Relaxed structures from a DFT study of one impact of a neutral 25 eV Kr atom on GaN(0001), with three Cl for every four top Ga atoms; incident along the normal, on a line that passes 1.42 Å from Cl 1.8 Å above the top and 0.16 Å from Ga 0.1 Å below the top

They can include metastable forms, forms that only their symmetry keeps from distorting, and reference structures, such as a clean host or a free molecule. Many lattices were held, and may come from another functional. Learned potentials proposed many of the starting structures, and made any amorphous part.

A slab after an impact (9 Cl, 72 Ga, 9 H and 72 N atoms), relaxed in r2SCAN with the first 33 atoms held:
162
Lattice="-5.5028 9.5311 0 -11.0056 0 0 0 0 30.7" pbc="T T F"
H -9.177 0.01 2
H -11.912 1.589 2
H -9.177 3.168 2
H -3.674 3.187 2
H -6.409 4.766 2
H -3.674 6.345 2
H -9.177 6.364 2
H -11.912 7.943 2
H -9.177 9.522 2
N -3.667 0.003 3.02
N -6.42 1.589 2.954
N -0.921 1.589 3.02
N -9.17 3.18 3.02
N -3.667 3.174 3.02
N -11.923 4.766 2.954
N -6.423 4.766 3.02
N -14.672 6.357 3.02
N -9.17 6.351 3.02
N -11.926 7.943 3.02
N -6.42 7.943 2.954
N -14.672 9.528 3.02
Ga -7.298 0.068 3.603
Ga -10.088 1.589 3.639
Ga -4.665 1.589 3.603
Ga -7.298 3.109 3.603
Ga -12.8 3.245 3.603
Ga -10.167 4.766 3.603
Ga -4.586 4.766 3.639
Ga -12.8 6.286 3.603
Ga -7.298 6.422 3.603
Ga -10.088 7.943 3.639
Ga -4.665 7.943 3.603
Ga -7.298 9.463 3.603
N -1.839 0.007 5.565
N -10.089 1.588 5.565
N -4.577 1.588 5.565
N -7.343 3.185 5.565
N -1.839 3.17 5.564
N -10.082 4.765 5.564
N -4.586 4.766 5.564
N -7.342 6.347 5.564
N -12.845 6.361 5.565
N -15.584 7.942 5.565
N -10.088 7.942 5.565
N -12.844 9.524 5.567
Ga -3.664 0.007 6.224
Ga -6.42 1.59 6.194
Ga -0.927 1.589 6.225
Ga -9.168 3.184 6.224
Ga -3.664 3.17 6.223
Ga -11.924 4.766 6.198
Ga -6.428 4.766 6.223
Ga -9.167 6.345 6.223
Ga -14.671 6.362 6.226
Ga -11.931 7.942 6.224
Ga -6.421 7.943 6.198
Ga -14.671 9.523 6.224
N -9.173 0.002 8.176
N -3.668 0 8.176
N -6.42 1.592 8.162
N -0.918 1.589 8.177
N -9.173 3.176 8.176
N -3.668 3.18 8.175
N -11.924 4.766 8.165
N -6.417 4.768 8.175
N -14.674 6.355 8.176
N -9.17 6.353 8.175
N -11.92 7.943 8.177
N -6.419 7.943 8.165
Ga -7.336 0.005 8.815
Ga -10.091 1.589 8.825
Ga -4.587 1.591 8.818
Ga -12.839 3.18 8.826
Ga -7.336 3.179 8.819
Ga -10.092 4.765 8.822
Ga -4.584 4.768 8.826
Ga -12.839 6.352 8.823
Ga -7.334 6.358 8.825
Ga -10.085 7.941 8.822
Ga -4.589 7.942 8.825
Ga -7.335 9.528 8.824
N -7.339 0.001 10.762
N -1.829 -0.001 10.779
N -10.091 1.587 10.776
N -4.583 1.59 10.769
N -12.837 3.176 10.784
N -7.337 3.188 10.772
N -10.092 4.762 10.774
N -4.58 4.767 10.777
N -12.839 6.351 10.775
N -7.333 6.357 10.779
N -10.08 7.936 10.774
N -4.593 7.934 10.78
Ga -3.665 0.001 11.411
Ga -6.421 1.592 11.397
Ga -0.916 1.586 11.437
Ga -9.174 3.176 11.416
Ga -3.668 3.179 11.427
Ga -11.921 4.766 11.435
Ga -6.41 4.774 11.425
Ga -9.166 6.341 11.423
Ga -14.671 6.353 11.435
Ga -11.92 7.943 11.399
Ga -6.424 7.943 11.448
Ga -14.678 9.525 11.406
N -6.43 1.6 13.338
N -11.904 7.95 13.343
N -3.662 0.006 13.366
N -11.916 1.587 13.39
N -9.176 3.168 13.373
N -3.667 3.176 13.379
N -11.921 4.773 13.387
N -6.391 4.788 13.377
N -9.161 6.322 13.376
N -14.66 6.352 13.386
N -6.434 7.951 13.402
N -14.681 9.505 13.355
Ga -7.337 0.001 13.961
Ga -10.075 1.564 14.021
Ga -4.605 1.589 13.998
Ga -12.837 3.179 14.032
Ga -7.33 3.201 13.982
Ga -12.822 6.377 14.023
Ga -10.067 7.928 13.98
Ga -4.594 7.924 14.041
Ga -1.841 0.012 14.058
Ga -10.092 4.748 14.052
Ga -4.564 4.768 14.059
Ga -7.335 6.351 14.056
N -7.332 0.005 15.908
N -4.668 1.591 15.949
N -7.318 3.256 15.916
N -10.019 7.897 15.918
N -1.875 0.061 16.045
N -10.043 1.496 15.975
N -1.835 3.178 15.962
N -10.104 4.683 16.039
N -4.5 4.763 16.033
N -12.766 6.432 15.973
N -7.334 6.356 16.016
N -4.622 7.871 15.983
Ga -3.753 0.017 16.608
Ga -11.886 1.63 16.646
Ga -6.504 1.617 16.57
Ga -9.135 3.084 16.625
Ga -3.653 3.121 16.647
Ga -11.959 4.764 16.647
Ga -11.843 8.019 16.572
Ga -14.638 9.431 16.599
Ga -6.364 4.796 16.652
Ga -9.166 6.301 16.653
Ga -14.572 6.36 16.71
Ga -6.45 7.962 16.672
Cl -10.897 9.055 18.446
Cl -7.845 2.014 18.467
Cl -13.22 5.183 18.548
Cl -14.24 8.284 18.536
Cl -3.453 2.138 18.637
Cl -11.121 2.502 18.585
Cl -6.006 4.88 18.796
Cl -9.449 5.999 18.793
Cl -6.692 8.347 18.799
